Calculated properties

1. InCu3O2 (0001) (No. 166), 16.2-Å-thick slab: PBEsol+D3(BJ) E_vac − E_F 4.6 eV